* β-lutetium pyrosilicate, Lu diffusion via vacancies, ion charge: 3, path: the easiest: HSE06 on a learned potential's paths migration barrier 1.44 eV